Task: estimate the rev-vdW-DF2 result for solid Al2Ni(acac)4(OiPr)4 (molecular crystal, space group Ccce, 2 formula units per primitive cell).
Answer: mean r(Al–O) 1.897 angstrom, mean r(Ni–O) 1.941 angstrom, nearest H–H distance between neighbouring molecules 2.14 angstrom, nearest C–C distance between neighbouring molecules 3.36 angstrom and nearest C–H distance between neighboring molecules 2.81 angstrom

Q: What does DD-RSH-CAM give for a Ba atom occupying a Ti lattice site (Ba_{Ti}) in tetragonal lead(II) titanate (remark: a further charge may be stable)?
A: The highest thermodynamically stable charge state is 0.00 e and the lowest stable net charge is -2 e.

Q: What does LDA give for a parallel bilayer of CdCl2 on GaSe in AbbA BcA stacking (sites lettered from the bottom, anions in capitals, strained to a common lattice) (remark: not checked against measurements)?
A: The van der Waals gap (distance between facing atomic planes) is 3.014 angstrom, the electrostatic potential jump from the vacuum below to the vacuum above is 60.4 mV, the interlayer C-mode frequency (rigid-layer approximation) is 14.5 cm⁻¹ and the LB mode frequency (rigid-layer approximation) is 28.6 cm⁻¹.

Q: What does optB88-vdW//rev-vdW-DF2 give for the SiH3Cl* → SiH3* + Cl* step on Si-terminated TaSi2(10-12) at a N(CH3)2 precoverage of 3.9 nm⁻² (1.53 nm² cell) (remark: the same calculation in rev-vdW-DF2 missed its lab check on clean surfaces' barriers; the layer rearranges into a higher form than its reference, and a lower one may exist; it binds differently on the clean surface)?
A: The transition-state destabilisation relative to the clean surface, both energies referenced to the gas (positive = less stable) is 1.19 eV.

Q: What does r2SCAN+rVV10 with HSE06 band edges give for Ta at an interstitial site (Ta_{i}) in ordered AlSb0.75As0.25 [P-43m] (an ordered alloy, in the growth that favours it most, with chemical potentials relative to the elements of -0.44 eV for Ta) (remark: a lower state may be missing; not checked against measurements)?
A: The formation energy E_f of the defect with charge +2 for a Fermi level at the top of the valence band is 1.75 eV, the formation energy E_f of the defect with charge +1 for a Fermi level at the top of the valence band is 2.57 eV, the formation energy E_f of the defect with charge 0 for a Fermi level at the top of the valence band is 3.77 eV, the formation energy E_f of the defect with charge -1 for a Fermi level at the top of the valence band is 5.33 eV and the formation energy with the Fermi level at midgap is 3.17 eV.

Task: estimate the r2SCAN+rVV10 result for the reaction Hf* + F* + Si(CH3)3(OCH3)(g) → Hf(OCH3)* + SiF(CH3)3(g) at a top Hf atom (originally bonded to 6 F; already out on the surface, 6.3 Å from its lattice site) on fluorinated monoclinic HfO2(-111) surface at a F coverage of 18.3 nm⁻² (in a rebuilt form of the surface, 1.31 nm² cell) (remark: not checked against measurements; includes a rearrangement of the surface; the surface has many rebuilt forms, and lower ones may exist; the surface is metastable, as it has a lower form).
Answer: reaction energy of the ligand's uptake -0.54 eV

Q: What does r2SCAN on HSE06 geometries give for the Ti–S complex (Ti_{Hf}–S_{O}) in baddeleyite-type hafnium(IV) oxide (charge -1, spin 1/2, on the O site with 3 Hf at a mean 2.08 Å, about C1 symmetry, nucleus: Ti with 5 O at 1.91 to 2.20 Å and 1 S at 2.31 Å, part of the defect and with the most spin) (remark: transition-metal guests' couplings missed their lab check; the orbital term is left out, and may be large; in a test radical the isotropic part was over 25% off the all-electron value)?
A: The axial component of the ⁴⁷Ti hyperfine tensor, (A∥ − a_iso)/2 is 15.1 MHz.

Q: What does rev-vdW-DF2//r2SCAN+rVV10 give for the ligand transfer F* + AlCl2(CH3) → Cl* + AlFCl(CH3), which hands Cl to a top Ga atom (originally bonded to 3 F and 2 O) on β-Ga2O3(010) slab with a fluorinated surface holding 11.6 F per nm² (1.37 nm² cell) (remark: not checked against measurements; the surface is metastable, as it has a lower form)?
A: The energy of the deepest minimum found relative to the separated reactants is -2.82 eV and the energy of the separated products relative to the most strongly bound state found is 2.18 eV.

Task: estimate the r2SCAN+rVV10 result for a surface Al atom (bonded to 9 Al, and to Al of the adsorbate; 0.1 Å below the adsorbate-free surface's top heavy atom; one of 2 alike) beside the adsorbed product of the step AlCl3 → AlCl2* + Cl* on adsorbate-free Al (111) facet (coverage 0.91 per nm²) (remark: the product may have lower forms).
Answer: min. Al-Al bond distance 2.75 angstrom, longest Al–Al bond length 2.97 angstrom and distance from Al to the bonded Al atom of the adsorbate 2.62 angstrom

Q: What does r2SCAN give for cubic BN (F-43m) doped with Se on 3.12% of the N sites (2.7×10²¹ cm⁻³) (periodic array of neutral dopants, at the undoped r2SCAN lattice, no spin-orbit coupling) (remark: not checked against measurements)?
A: The Fermi level referenced to the CBM in the charged, jellium-compensated undoped cell with as many conduction electrons is 0.743 eV.

Q: What does HSE06 give for V_Ga near the interface of pseudomorphic Al0.25Ga0.75N on GaN(0001) (1.0 Å into the GaN from interface 1, the Ga face, (0001), of GaN against Al0.25Ga0.75N, at a site bonded to 4 N) (remark: one site in one model)?
A: The total spin moment in charge state -2 is 1 μB, the d_min(N–N) across the vacancy, q = -2 is 3.46 angstrom and the largest local magnetic moment by Hirshfeld analysis, on N, charge state -2 is 0.74 μB.

Task: estimate the RPBE result for O at the asymmetric 104° grain boundary (2 -3 5)/(-1 0 -1) in MnP-type NiSi (lowest arrangement found, 3.16 solute atoms per nm²) (remark: not checked against measurements; the solute changed the boundary's structure; may depend on the cell's size).
Answer: mean energy of segregation per solute atom from its most stable position in bulk NiSi (negative if exothermic) -2.54 eV

Task: estimate the r2SCAN on HSE06 geometries result for Fe on Ga's site next to Sn on Ga's site in wurtzite GaN [P63mc] (charge +1, spin 5/2, about Cs symmetry, nucleus: Ga with 4 N at 1.95 Å, 3.18 Å from the atom with the most spin) (remark: the isotropic part lacks core polarization; in a test radical the isotropic part was over 25% off the all-electron value).
Answer: ⁶⁹Ga isotropic hyperfine coupling 5.76 MHz and anisotropic part (A∥ − a_iso)/2 of the ⁶⁹Ga hyperfine interaction 1.26 MHz

Task: estimate the r2SCAN on HSE06 geometries result for C on N's site next to C on N's site in wurtzite AlN [P63mc] (charge -1, spin 1/2, about Cs symmetry, nucleus: Al with 3 N at 1.90 to 1.91 Å and 1 C at 1.96 Å, 4.71 Å from the atom with the most spin).
Answer: ∫(ρ↑ − ρ↓) dV over the atom's Voronoi cell 0.049 electrons

Task: estimate the r2SCAN+rVV10 result for the etch step (*Si)2(*SiH)SiH + F2(g) → (*Si)2SiHF + *SiHF (F2 breaking the Si-Si dimer bond; doped with As; As in place of a subsurface Si, two bonds from the site) on (2×1)-reconstructed Si(100) surface with each dimer atom capped by a single H (1.18 nm² cell) (remark: not checked against measurements; a state is metallic, and so sensitive to the k-mesh; for very heavy doping, and the dopant's effect is uncertain by about 0.1 eV).
Answer: energy change on forming the product from the separated reactants -7.76 eV

Task: estimate the rev-vdW-DF2 result for an ordered monolayer of the phosphonic acid C11H26NO3P (R-PO(OH)2 → RPO3H* + ½ H2, R = 11-aminoundecyl) on bare Ag(111) (4.63 molecules per nm², 1 per cell) (remark: not checked against measurements).
Answer: ΔE_rxn per molecule (vs uncoated surface + gas, negative if favourable) -1.98 eV, areal reaction energy ΔE/A (uncoated surface and gas as reference, ΔE < 0 favorable) -9.2 eV/nm² and bare-substrate work function 4.77 eV

Task: estimate the r2SCAN+rVV10 on rescaled r2SCAN geometries result for the Cl–vacancy complex in vanadium metal [Im-3m] (Cl next to 10 V) (remark: not checked against measurements; run without spin, though r2SCAN would give the crystal moments).
Answer: vacancy trapping energy of interstitial chlorine neglecting zero-point energy (positive when trapping is favorable) 2.48 eV and vacancy trap binding energy for the chlorine interstitial (attraction positive, r2SCAN ZPVE included) 2.53 eV

Task: estimate the PBE0-D3(BJ)/SMD//B3LYP-D4 result for aqueous-phase scission of the indium–arsenic bond in In(OH)2(H2O)-AsH2 (a molecular model for InAs) by HF (2 further explicit waters, etchant at 1 mol/L, a path on which the metal first binds the new group) (remark: this method missed its lab check; the metal has fewer neighbors than in many solids, so may react far more easily than its film; the metal may hold too few waters; ωB97M-V's barriers on metals are below measured ones).
Answer: activation free energy at 25 °C (largest rise from the reactants or any earlier minimum) 93.9 kJ mol⁻¹ and log10 of the Eyring rate constant per bond (s⁻¹) at 25 °C and 1 M etchant -3.7

Task: estimate the HISS result for the Ga_As centre near the interface of HfO2-capped GaAs(110) (1.1 Å into the GaAs from interface 1, the upper (110) face of GaAs against HfO2, at a site bonded to 3 Ga + 1 Hf, Fermi level at the VBM of GaAs, against α-Ga and grey As) (remark: one site in one model; a hybrid's energy for a metal is a doubtful reference; not checked against measurements).
Answer: formation energy, charge state +2 2.05 eV, formation energy, charge state +1 1.88 eV and formation energy, charge state 0 1.77 eV

Q: What does LAK on r2SCAN geometries give for an O atom (bonded to 3 Ga and 1 Zn; 3.92 Å from the defect) at an O vacancy holding one H (charge -1; as H on metal; the missing O was bonded to 3 Ga and 1 Zn; nearest metals Ga at 1.5 Å, Ga at 1.8 Å, Zn at 2.2 Å, Ga at 2.4 Å and Zn at 3.4 Å) in non-crystalline In–Ga–Zn oxide with [In]:[Ga]:[Zn] = 1:4:1 (remark: such values missed their lab check; a learned potential made the glass; it may ionize in a larger cell; metals trap two of the electrons, and in HSE06 such forms are almost never as stable as charge +1)?
A: The ¹⁷O quadrupolar coupling constant C_Q is -3.20 MHz.

Q: What does LAK on r2SCAN geometries give for C2/m β-Ga2O3 with 1.11% Se substitution on the O sublattice (6.3×10²⁰ dopants/cm³) (periodic array of neutral dopants, site beside 3 Ga (1 of them tetrahedral), at the undoped r2SCAN lattice, no spin-orbit coupling) (remark: not checked against measurements)?
A: The free carriers per dopant in the host bands is 0.00.

Q: What does RPBE at r2SCAN's lattice give for the N–Hf complex (N_{O}–Hf_{La}) in A-lanthanum sesquioxide (charge 0, at a 4-fold site of O, C3v symmetry, local vibrational mode: the highest of 3, mainly a stretch of Hf-N) (remark: its lab check passed, but had no case like this)?
A: The harmonic wavenumber ν̃ is 731 cm⁻¹.

Task: estimate the optB88-vdW//rev-vdW-DF2 result for the dissociation of adsorbed CHCOH into adsorbed CCOH and H on Ir(100) (remark: not checked against measurements).
Answer: ΔE_r (each adsorbed species calculated separately) 0.45 eV

Task: estimate the RPBE on rescaled r2SCAN geometries result for brittle cleavage along a (111) sheet of F solutes occupying Si lattice sites in cobalt disilicide [Fm-3m] (fluorite-type structure, 2.05 F per nm² or 1 per 4 primitive cells of the plane, neutral cell, cut between atomic planes 1.53 Å apart, with Si outermost on both sides) (remark: not checked against measurements).
Answer: change in unrelaxed cleavage energy per F atom with respect to the pristine crystal -1.64 eV, maximum traction under rigid separation (estimated at the r2SCAN peak-traction opening) 21.3 GPa and relative shift of the maximum traction from the pure-crystal value, estimated at the opening of maximum traction in r2SCAN -15.4 %

Q: What does PBEsol give for Nb_2/α-cristobalite SiO2(101) with 4.9 single Si–OH groups per nm² (lowest form found, unreacted with the surface) (remark: the same calculation in r2SCAN+rVV10 missed its lab check; rests on an intact structure that is metastable against reacting with the surface; the program warned about an electronic state; a cluster reacted with the surface in this method)?
A: The average binding energy per atom of the supported cluster, free-atom reference (positive = bound) is 3.49 eV.

Task: estimate the RPBE//rev-vdW-DF2 result for the reaction Co(tmeda)Cl2* → Co(tmeda)Cl* + Cl* on Co/Si-terminated CoSi(100) precovered with 2.6 N(CH3)2 per nm² (1.56 nm² cell, tmeda: tetramethylethylenediamine) (remark: an adsorbed state may be short-lived; no saddle was found on the path; the reactant is unbound in this method, so this means little; the top lies below the separated reactants or products).
Answer: top of the proposed energy profile, referenced to the adsorbed reactant -0.59 eV

Q: What does r2SCAN ΔSCF on r2SCAN+rVV10 geometries give for a surface O atom (bonded to H and 3 Mg, and to In of the adsorbate; donating 2 H bonds to O; 0.2 Å above the adsorbate-free surface's top heavy atom) beside intact adsorbed InMe3 on MgO(111) after surface hydroxylation, with 13.1 OH/nm² in bridging positions (coverage 1.09 per nm²) (remark: its lab check passed, but had no case like this)?
A: The O 1s core ionization energy (relative to the vacuum level of the surface with no adsorbate, calibrated using one experimental peak) is 534.34 eV, the O 1s binding energy shift relative to the substrate peak is 2.11 eV, the initial-state contribution to the substrate-referenced oxygen 1s binding-energy shift is 1.92 eV and the ΔBE_final(O 1s) vs. substrate peak is 0.19 eV.

Task: estimate the DD-PBE0 on HSE06 geometries result for a Ga antisite on the P site (Ga_{P}) in 3C-gallium monophosphide (charge -1, spin 1/2, about Cs symmetry, nucleus: Ga with 4 P at 2.36 Å, 6.01 Å from the atom with the most spin, mean of 2 alike).
Answer: ∫(ρ↑ − ρ↓) dV over the atom's Voronoi cell 0.017 electrons

Task: estimate the r2SCAN ΔSCF on r2SCAN+rVV10 geometries result for a surface Ru atom (bonded to 3 H and 9 Ru, and to N of the adsorbate; 0.1 Å above the adsorbate-free surface's top heavy atom) beside intact adsorbed MeNH2 on Ru(0001), with a full layer of H in fcc hollows (coverage 0.99 per nm²) (remark: its lab check passed, but had no case like this).
Answer: Ru 3d5/2 core-level binding energy (CLBE, Fermi-level reference, aligned to one measured peak) 279.97 eV, Ru 3d5/2 binding energy shift relative to the substrate peak -0.02 eV, initial-state contribution to the substrate-referenced ruthenium 3d5/2 binding-energy shift 0.06 eV and ΔBE_final(Ru 3d5/2) vs. substrate peak -0.08 eV

Task: estimate the LDA result for lithium- and gallium-codoped wurtzite ZnO, with 16.7% and 16.7% of cation sites occupied, respectively (stress-free, one quasi-random Zn32Li8Ga8O48 cell) (remark: the same calculation in HSE06 missed its lab check).
Answer: calculated band gap (counting any defect levels) 0.66 eV

Task: estimate the vdW-DF2 result for W(NtBu)2(NMe2)2 adsorbed on bare Pt(111) (coverage 0.60 per nm², intact) (remark: the same calculation in r2SCAN+rVV10 missed its lab check).
Answer: adsorption energy, negative when adsorption is favourable -1.92 eV

Task: estimate the r2SCAN ΔSCF on r2SCAN+rVV10 geometries result for a Si atom (bonded to 2 H and 2 Cl, and to 2 N of the surface) of intact adsorbed SiH2Cl2 on NH2- and NH-covered beta-phase Si3N4(10-10) (4.5 and 4.5 per nm², respectively) (coverage 0.76 per nm²) (remark: not checked against measurements).
Answer: Si 2p3/2 core-level shift (CLS) referenced to Si with 2 H and 2 Cl neighbors in the free SiH2Cl2 molecule -3.46 eV, initial-state Si 2p3/2 binding-energy shift vs. Si bound to 2 H and 2 Cl in SiH2Cl2(g) -1.89 eV and final-state contribution to the Si 2p3/2 core-level shift relative to Si bonded to 2 H and 2 Cl in gas-phase SiH2Cl2 -1.57 eV